MACE-MPA-0+D3(BJ) (machine-learned potential) gives hexagonal WMoS2Se2 (P-6m2) a compression modulus of 61 GPa. PET-OMat-S (machine-learned potential) gives trigonal RhCo (P-3m1) a heat of formation of 0.04 eV atom⁻¹.